According to HSE06-D3(BJ)//r²SCAN+rVV10, tricarbonyl(trimethylenemethane)ruthenium adsorbed on a full inhibitor layer of acetylacetone (enol) (bound by Hacac + NH2* → C5H7O2* + NH3; 3.4 per nm²) on a-Si₃N₄ slab terminated by NH₂ (4.3 nm⁻²) and NH (4.3 nm⁻²) (1.16 nm² cell) (remark: not checked against measurements; one patch of a glass that a learned potential made; the slab has a lower form) has a molecular adsorption energy (negative if bound) of -0.50 eV. According to optB88-vdW//r²SCAN+rVV10, MoCl5 adsorbed on a full inhibitor layer of butylamine (bound by BuNH2 → C4H10N* + ½ H2; 5.9 per nm²), less one molecule per cell, on pristine Mo(110) (1.54 nm² cell) (remark: not checked against measurements; it binds more strongly between the inhibitors; the adsorbed precursor is ionized, so this holds only at about one per cell) has a molecular adsorption energy (negative if bound) of -1.83 eV. According to RPBE//r²SCAN+rVV10, Co(CO)3(NO) adsorbed on pristine Cu(111) (0.88 nm² cell) (remark: not checked against measurements) has a molecular adsorption energy (negative if bound) of 1.15 eV. According to r²SCAN+rVV10, tricarbonyl(trimethylenemethane)ruthenium adsorbed on a full inhibitor layer of acetic acid (bound by AcOH + OH* → C2H3O2* + H2O; 3.9 per nm²) on amorphous Ta₂O₅ with 4.7 OH/nm² (1.27 nm² cell) (remark: not checked against measurements; one patch of a glass that a learned potential made; the slab has a lower form) has a molecular adsorption energy (negative if bound) of -0.88 eV. At the optB88-vdW//r²SCAN+rVV10 level, tetrakis(dimethylamido)hafnium adsorbed on a full inhibitor layer of aniline (bound by aniline → C6H6N* + ½ H2; 4.5 per nm²) on clean TiN(100) surface (1.78 nm² cell) (remark: not checked against measurements; its electronic state is in doubt) shows a molecular adsorption energy (negative if bound) of -0.86 eV. At the rev-vdW-DF2//r²SCAN+rVV10 level, benzenethiol adsorbed on amorphous Al₂O₃ with 7.2 OH/nm² (1.11 nm² cell) (remark: not checked against measurements; one patch of a glass that a learned potential made; the slab has a lower form) shows a molecular adsorption energy (negative if bound) of -0.98 eV. According to rev-vdW-DF2//r²SCAN+rVV10, MoO2Cl2 adsorbed on a full inhibitor layer of butylphosphonic acid (bound by BuPO3H2 + OH* → PC4H10O3* + H2O; 0.7 per nm²) on methyl-functionalized amorphous SiO₂ (model of SiOCH) with 2.8 Si-CH₃/nm² and 1.4 OH/nm² (1.45 nm² cell) (remark: not checked against measurements; one patch of a glass that a learned potential made; the slab may have a lower form) has a molecular adsorption energy (negative if bound) of -0.85 eV. According to r²SCAN+rVV10, H2 adsorbed on a full inhibitor layer of butanal (bound by butanal → C4H7O* + ½ H2; 3.8 per nm²) on pristine Ru(0001) (1.57 nm² cell) (remark: this method missed its lab check on layers' densities and losses; includes a rearrangement of the surface; the adsorbed molecule has a nearly broken bond) has a molecular adsorption energy (negative if bound) of -0.37 eV.